Calculated properties

Within PET-OMat-S (machine-learned potential), neutral B on the P site (B_P) (site 6 of 6) in ordered In₀.₅Al₁.₅BP₃ [P1, triclinic] (24-atom cell, μi = μi(pure element)) is found to have a defect formation energy of 2.02 eV.
Within HSE06 hybrid DFT, a (100)-oriented surface of FeGe₂ [I4/mcm, tetragonal] (5.8 Å thick film) is found to have a net spin moment of 0.82 Bohr magnetons per atom.
Within r²SCAN+rVV10, an O atom occupying a N lattice site (O_N) (site 2 of 2) in TaCrN [P31m, trigonal] (sublattice concentration 1/9) is found to have a substitution energy of -0.36 eV.
A neutral Pt vacancy defect (Vac_Pt) (site 3 of 3) in La₂ScPt₄Al₃ [P-4m2, tetragonal] (30-atom host supercell) was studied in r2SCAN meta-GGA, where its mean radial shift ⟨Δr⟩ of the defect's first neighbours (negative if inward) equals 0.057 angstrom and its maximum atomic displacement in the host lattice equals 0.155 angstrom.
Within DFT (PBEsol), Rh6SnPb [Cmmm] (remark: doubtful: it relaxed to a cell whose proportions differ from the given one's by over 8%) is found to have an aggregate compressional wave velocity VP of 5.079 km s⁻¹, a vt (polycrystal) of 2.532 km s⁻¹ and a Debye temperature (elastic) of 341.4 K.
A (001)-oriented surface of BaCrO₄ [Cmcm, orthorhombic] (4.0 Å thick film) was studied in optB88-vdW (remark: doubtful: it includes the strain energy of another functional's geometry), where its surface formation energy equals 0.42 J/m².
Within PET-OMat-S (machine-learned potential), Ti₃V₂Mo [Cmmm, orthorhombic] (remark: not the ground state) is found to have a ΔEf of 0.05 eV per atom.
A neutral Ti-on-Sc antisite (next to 4 Hf and 8 Zr) in Sc2HfZr4Ti [P4/mmm] (32-atom cell) was studied in r²SCAN+D3(BJ), where its density of states within about 0.4 eV of the Fermi energy equals 1.420 states/eV per atom.
Within HISS, a two-dimensional crystal of Sn₃Pt₂S₁₀ [C2/m, monoclinic] (1L) is found to have an ionization potential of 7.41 eV.
Neutral Pt on the Pd site (Pt_Pd) in ScPt₅Pd₂ [I4/mmm, tetragonal] (32-atom host supercell) was studied in vdW-DF-C09, where its density of states within about 0.4 eV of the Fermi energy equals 0.906 states/eV per atom.
Within r²SCAN+rVV10+SOC, CaCu₄Al₇Pb [P1, triclinic] (pair in the far arrangement) (remark: doubtful: it includes the strain energy of another functional's geometry) is found to have a pair interaction energy (negative = attractive) of 0.147 eV.
Na substituting for K in KH [Fm-3m] (1 in 16) was studied in r2SCAN meta-GGA, where its substitution energy equals 0.26 eV.
Within r2SCAN meta-GGA, neutral Ta on the Zr site (Ta_Zr) in Zr₄TaN₄ [I4/m, tetragonal] (36-atom host supercell) is found to have a mean radial shift ⟨Δr⟩ of the defect's first neighbours (negative if inward) of -0.045 angstrom and a maximum atomic displacement in the host lattice of 0.055 angstrom.
Within WC, a (100)-oriented surface of Ca₂AgIn [Pmma, orthorhombic] (10.5 Å thick film) is found to have a WF of 3.10 eV.
Within r²SCAN+D3(BJ), a two-dimensional crystal of TaPtSe₃Te [Cm, monoclinic] (1L) is found to have a density of states within about 0.2 eV of the Fermi energy of 0.607 states/eV per atom.
Within r²SCAN+SOC, CaInAs [P4/nmm, tetragonal] (remark: doubtful: it includes the strain energy of another functional's geometry) is found to have a ΔEf of -0.89 eV per atom.